First-principles data

Formula & Symmetry & System & Theory & Remark & Surface energy [J/m2] \\
\hline
N$_5$Zr$_4$(100) surface & I4/m, #87 & 3.6 Å thick film & MS0 & doubtful: it includes the strain energy of another functional's geometry & 1.46 \\
RbK2PtO4 & I-4m2 & (100) surface, 15.8 Å film & BEEF-vdW & doubtful: it includes the strain energy of another functional's geometry & 0.60 \\
AgAl$_3$Ge$_2$La$_3$(10$\bar{1}$0) surface & P$\bar{6}$2m, #189 & 12.6 Å thick film & HSE06 & doubtful: it includes the strain energy of another functional's geometry & 0.94 \\
AlCoIrPt(110) surface & P4mm, #99 & 3.9 Å thick film & PBEsol & - & 2.31 \\
Y2NiAl4Si2 & I4/mmm & (001) surface, 9.5 Å film & HSE06 & doubtful: it includes the strain energy of another functional's geometry & 1.25 \\
HfRhRuZr(110) surface & F$\bar{4}$3m, #216 & 9.1 Å thick film & r²SCAN & - & 1.79 \\
Cu$_3$Ni(110) surface & P4/mmm, #123 & 5.3 Å thick film & MEAM (force field) & - & 1.47 \\
AuClCsF$_2$(100) surface & C2/m, #12 & 9.4 Å thick film & PET-MAD-S 1.6 (machine-learned potential) & - & 0.21 \\
AgInSe$_3$Zn(010) surface & Cm, #8 & 4.1 Å thick film & optB88-vdW & doubtful: it includes the strain energy of another functional's geometry & 0.38 \\
CoGaGe(100) surface & P4/nmm, #129 & 3.9 Å thick film & SevenNet-l3i5 (machine-learned potential) & - & 0.86 \\
MnSnTe$_4$Tl$_2$(100) surface & I$\bar{4}$2m, #121 & 4.2 Å thick film & r²SCAN & not the ground state & 0.21 \\
N$_2$TiZr(001) surface & I4$_1$/amd, #141 & 6.6 Å thick film & HSE06 & doubtful: it includes the strain energy of another functional's geometry & 1.42 \\
AgCu$_9$(110) surface & P4/m, #83 & 12.2 Å thick film & PBEsol & - & 1.93 \\
Ga3BNAs3 & Cm & (010) surface, 7.3 Å film & HSE06 & doubtful: it includes the strain energy of another functional's geometry & 0.24 \\
CdHg4Se4Te & I-4m2 & (100) surface, 8.8 Å film & SCAN+rVV10 & doubtful: it includes the strain energy of another functional's geometry & 0.26 \\
CsO$_2$Tl(11$\bar{2}$0) surface & R$\bar{3}$m, #166 & 3.5 Å thick film & r²SCAN & - & 0.21 \\